First-principles data

C₈H₉F₂N₃O₄ [P2₁, No. 4] was studied in r2SCAN+rVV10, where its electron effective mass mn* (density of states) equals 15 m0, its effective density of states at the conduction band edge at 300 K equals 1.5e+21 per cm³, its spacing of the two lowest CBs equals 0.00 eV, its hole eff. mass equals 5.5 m0, its hole density-of-states effective mass equals 5.6 m0 and its hole effective density of states (Nv) at 300 K equals 3.3e+20 per cm³.
rhombohedral BaTiO3 [R3m] was studied in DFT-r2SCAN, where its electron effective mass mn* (density of states) equals 4.0 m0, its effective density of states at the conduction band edge at 300 K equals 2e+20 per cm³, its spacing of the two lowest CBs equals 0.00 eV, its hole eff. mass equals 2.1 m0, its hole density-of-states effective mass equals 5.3 m0 and its hole effective density of states (Nv) at 300 K equals 3e+20 per cm³.
K₂SbB₃O₈ [P2₁/c, No. 14] was studied in DFT-r2SCAN, where its electron effective mass mn* (density of states) equals 0.72 m0, its effective density of states at the conduction band edge at 300 K equals 1.5e+19 per cm³, its spacing of the two lowest CBs equals 0.32 eV, its hole eff. mass equals 31 m0, its hole density-of-states effective mass equals 17 m0 and its hole effective density of states (Nv) at 300 K equals 1.8e+21 per cm³.
K₂ScP₂S₇ [P1̄, No. 2] was studied in r2SCAN+rVV10, where its electron effective mass mn* (density of states) equals 4.0 m0, its effective density of states at the conduction band edge at 300 K equals 2e+20 per cm³, its spacing of the two lowest CBs equals 0.09 eV, its hole eff. mass equals 4.1 m0, its hole density-of-states effective mass equals 4.7 m0 and its hole effective density of states (Nv) at 300 K equals 2.6e+20 per cm³.
Within r2SCAN+U, NaUO3 [R3c] is found to have an electron effective mass mn* (density of states) of 7.3 m0, an effective density of states at the conduction band edge at 300 K of 5e+20 per cm³, an energy difference from the first conduction band to the next with the same spin of 0.00 eV and an energy separation to the next valence band of the same spin of 1.09 eV.
Within r2SCAN+rVV10, C₃₆H₃₀Br₂MnO₂P₂ [P1, No. 1] is found to have an electron effective mass mn* (density of states) of 7.3 m0, an effective density of states at the conduction band edge at 300 K of 4.9e+20 per cm³, an energy difference from the first conduction band to the next with the same spin of 0.01 eV, an energy offset to the CBM of the other spin channel of 0.02 eV, a hole density-of-states effective mass of 11 m0 and a hole effective density of states (Nv) at 300 K of 9.4e+20 per cm³.
Within DFT-r2SCAN, MgCdS₂ [C2/m, No. 12] is found to have an electron effective mass mn* (density of states) of 0.52 m0, an effective density of states at the conduction band edge at 300 K of 9.5e+18 per cm³, a spacing of the two lowest CBs of 1.80 eV, a hole eff. mass of 0.57 m0, a hole density-of-states effective mass of 0.92 m0 and a hole effective density of states (Nv) at 300 K of 2.2e+19 per cm³.
Within r2SCAN+U, CsNiAsF₆ [C2, No. 5] is found to have an electron effective mass mn* (density of states) of 12 m0, an effective density of states at the conduction band edge at 300 K of 9.9e+20 per cm³, an energy difference from the first conduction band to the next with the same spin of 0.35 eV, an energy offset to the CBM of the other spin channel of 0.84 eV, a hole eff. mass of 9.5 m0 and a hole density-of-states effective mass of 7.4 m0.